Calculated properties

We ran r2SCAN, quasi-harmonic to first order on SrPt₃Al₂ intermetallic (P6/mmm) and found that its average linear CTE at 300 K (r2SCAN) is 10.1 ppm/°C, its average linear thermal expansion coefficient from 300 to 1000 K calculated with r2SCAN is 10.6 ppm/°C, its mode-averaged Grüneisen parameter at 300 K calculated with the r²SCAN functional is 1.94, its constant-volume thermal pressure coefficient at 300 K from the r2SCAN functional is 4.13 MPa/K, its coefficient of thermal expansion α_a in the a direction at 300 K calculated with r2SCAN is 11.7 ppm/°C and its α_b (300 K, r2SCAN) is 11.7 ppm/°C.
We ran r2SCAN, quasi-harmonic to first order on scandium palladium arsenide (ScPdAs) (P-62m) and found that its average linear CTE at 300 K (r2SCAN) is 13.4 ppm/°C, its average linear thermal expansion coefficient from 300 to 1000 K calculated with r2SCAN is 13.9 ppm/°C, its mode-averaged Grüneisen parameter at 300 K calculated with the r²SCAN functional is 2.22, its constant-volume thermal pressure coefficient at 300 K from the r2SCAN functional is 5.07 MPa/K, its coefficient of thermal expansion α_a in the a direction at 300 K calculated with r2SCAN is 16.2 ppm/°C and its α_b (300 K, r2SCAN) is 16.2 ppm/°C.
When barium sulfide (BaS₂) (C2/c) is calculated with r2SCAN+rVV10, quasi-harmonic to first order, the average linear CTE at 300 K (r2SCAN) is 13.1 ppm/°C, the average linear thermal expansion coefficient from 300 to 1000 K calculated with r2SCAN is 13.6 ppm/°C and the mode-averaged Grüneisen parameter at 300 K calculated with the r²SCAN functional is 1.17.
When NaOH (Pbcm) is calculated with r2SCAN+rVV10, quasi-harmonic to first order, the average linear CTE at 300 K (r2SCAN) is 39.3 ppm/°C and the mode-averaged Grüneisen parameter at 300 K calculated with the r²SCAN functional is 1.62.
We ran r2SCAN+rVV10, quasi-harmonic to first order on Cl₄La₂O₂Zn (P-4m2) and found that its average linear CTE at 300 K (r2SCAN) is 13.4 ppm/°C, its average linear thermal expansion coefficient from 300 to 1000 K calculated with r2SCAN is 14.1 ppm/°C, its mode-averaged Grüneisen parameter at 300 K calculated with the r²SCAN functional is 0.80, its coefficient of thermal expansion α_a in the a direction at 300 K calculated with r2SCAN is 14.3 ppm/°C, its α_b (300 K, r2SCAN) is 14.3 ppm/°C and its α_c (300 K, r²SCAN) is 11.7 ppm/°C.